Calculated properties

At the DFT (r2SCAN) level, Ca4Au3Zn [Pmm2] shows an average volume per atom of 25 A^3/atom.
According to r2SCAN+rVV10, C28H40N4O4 [P-1] has an average volume per atom of 8 A^3/atom.
According to DFT (r2SCAN), Ti4C2AsS [P-6m2] has an average volume per atom of 13 A^3/atom.
At the r2SCAN+rVV10 level, Rb2CaCl3F [Immm] shows an average volume per atom of 28 A^3/atom.
According to DFT (r2SCAN), Sc2Zr4Ti [R3m] has an average volume per atom of 23 A^3/atom.
At the DFT (r2SCAN) level, Tm2H4Se [R-3m] shows an average volume per atom of 12 A^3/atom.
According to r2SCAN+rVV10, Y3BiAs [Pnma] has an average volume per atom of 28 A^3/atom.
According to DFT (r2SCAN), LiCa2PuO6 [P21/c] has an average volume per atom of 13 A^3/atom.